MnAu3 (I4/mmm), (100) surface plane, 8.0 Å thick layer
functional: HSE06
WF: 4.62 eV

Zr3FeAl3Si2 (P-62m), (10-10) surface, 22.8 Å film
functional: HISS
WF: 3.60 eV

Nb8Fe (Fmmm), (010) surface plane, 14.5 Å thick layer
functional: PBEsol
WF: 4.02 eV

La3Ag2Zn (P4/mmm), (101) surface, 10.6 Å film
functional: TASK
WF: 2.39 eV

MgV4GaC2 (P-6m2), (11-20) surface, 7.3 Å film
functional: PBEsol
WF: 3.67 eV

Ta5Cr (C2/m), (110) surface plane, 9.1 Å thick layer
functional: mBEEF
WF: 3.68 eV

Ru3Rh2CoAl6 (Immm), (001) surface plane, 6.3 Å thick layer
functional: HSE06
WF: 4.74 eV

TiTaB3 (Cmcm), (001) surface plane, 9.2 Å thick layer
functional: optB88-vdW
WF: 4.24 eV

IrPt3Ni3 (R-3), (0001) surface plane, 8.6 Å thick layer
functional: PBEsol
WF: 5.52 eV

CaPtAl (Pnma), (100) surface, 7.1 Å film
functional: WC
WF: 3.73 eV

Y3PdAg2 (P4/mmm), (110) surface plane, 5.0 Å thick layer
functional: vdW-DF3-opt2
WF: 3.37 eV

α-USi2, (100) surface plane, 3.8 Å thick layer
functional: BEEF-vdW
WF: 3.70 eV
measured: USi2 (phase not stated): work function 3 eV (thermionic emission)

beta-PtO2 (Pnnm), (110) surface plane, 15.9 Å thick layer
functional: BLYP
WF: 6.43 eV

TiNiGeSi (Pmn21), (100) surface plane, 7.7 Å thick layer
functional: r²SCAN
WF: 4.35 eV

VNi3, slab model of the (10-10) surface, around 8 angstroms thick, outermost nickel swapped out for palladium
functional: HSE06
WF: 5.01 eV

Ti2TaRu6Al3 (P-3m1), (10-10) surface plane, 3.7 Å thick layer
functional: HSE06
WF: 4.28 eV